crystal, system, method, remark, result
otherwise H-covered Si(001)-2×1, "band of the twist of BH2 bonded to two Si (mixed with the wag of H bonded to B and Si; one mode per cell) at the reacting site after the step B2H6(g) → BH3* + BH3(g) (at the two atoms of one dimer (bare Si and bare Si)), 2.4 nm² cell", r2SCAN+rVV10, the product may have lower forms, harmonic vibrational frequency 936 cm⁻¹; harmonic frequency ω of the deuterated analog (D for H) 672 cm⁻¹
"SiO2 (amorphous, surface OH: 4.1 nm⁻²)", "band of the C-C stretch of CH bonded to two C and Hf (the higher in wavenumber of 2 such; 2 modes per cell) at the reacting site after the step O-H* + O-Hf(C5H5)(NMe2)2* → (O)2Hf(C5H5)(NMe2)* + HNMe2 (earlier: HfCp(NMe2)3 binds at O-H and loses NMe2 as HNMe2), A_cell = 1.5 nm²", r2SCAN+rVV10, "such values missed their lab check in r2SCAN+rVV10; one small patch, and a learned potential made the glass; the product may have lower forms", intensity-weighted harmonic frequency ΣI_iω_i/ΣI_i 1390 cm⁻¹; harmonic frequency ω of the deuterated analog (D for H) 1361 cm⁻¹
β-Si3N4(0001) with 6.0 Si-H and 6.0 NH per nm², "band of the antisymmetric Si-N stretch of NH bonded to two Si (mixed with the bend of SiH bonded to three N; bend of NH bonded to two Si; 9 modes per cell), A_cell = 1.5 nm²", rev-vdW-DF2, such values missed their lab check in r2SCAN+rVV10, intensity-weighted harmonic frequency ΣI_iω_i/ΣI_i 905 cm⁻¹
hydroxylated m-HfO2(-111) (2.3 terminal OH and 2.3 μ-OH per nm²), "band of the skeletal bend at Hf bonded to seven O (mixed with the skeletal bend at Mo bonded to Cl and four O; 3 modes per cell) at the reacting site after the step O-H* + MoO2Cl2 → O-MoO2Cl* + HCl, A_cell = 1.3 nm²", rev-vdW-DF2, "such values missed their lab check in r2SCAN+rVV10; the product may have lower forms; less sure, as it couples to atoms that were held", intensity-weighted harmonic frequency ΣI_iω_i/ΣI_i 498 cm⁻¹